Computed values

Within rev-vdW-DF2, AlBAs2 [C2/m, #12] is found to have a mean distance from the As site to its first shell of neighbours of 2.061 Å.
Within GFN1-xTB (tight binding), Ge (germanium) is found to have a shear modulus (Hill average) of 33.10 GPa, a Young's modulus (Hill average) of 85.66 GPa, an elastic constant C11 of 104.1 GPa, an elastic constant C12 of 51.94 GPa, an elastic constant C44 of 38.80 GPa and a Poisson's ratio (Hill average) of 0.294. As measured, it has a shear modulus of 54.5 GPa (isotropic aggregate from single-crystal elastic data), a Young's modulus of 138 GPa, a C11 of 131.5 GPa (298 K), a C12 of 48.8 GPa (diamond structure, elastic wave velocity), a C44 of 67.1 GPa (single crystal, 298 K) and a Poisson's ratio of 0.26 (296 K).
ordered ZnS0.5Se0.5 [P3m1, #156] (ε_biax = -3% in the (0001) plane) was studied in PBE0, where its calculated smallest direct gap equals 2.947 eV.
Nb3AsP2 [Cm, #8] (Cm atomic arrangement with 25% mixed pairs) was studied in GGA-PBEsol (remark: doubtful: it includes the strain energy of another functional's geometry), where its formation energy equals -0.98 eV per atom.
tetragonal ZrOS [P4/nmm] (+3% uniaxial strain along [110], other dimensions held) was studied in MACE-MPA-0 (machine-learned potential), where its energy relative to the unstrained cell equals 9.270 meV/atom and its uniaxial stress, positive in tension equals 6.766 GPa.
ordered InSe0.25S0.75 [P1, #1] was studied in DFT-LDA (remark: doubtful: it includes the strain energy of another functional's geometry), where its formation energy equals -0.56 eV per atom.
ordered W0.75Mo0.25Fe2 [P3m1, #156] was studied in GGA-PBE (remark: doubtful), where its formation energy equals -0.03 eV per atom.
Pt2PdNiSi4 [Pm, #6] was studied in GGA-PBE, where its formation energy equals -0.60 eV per atom.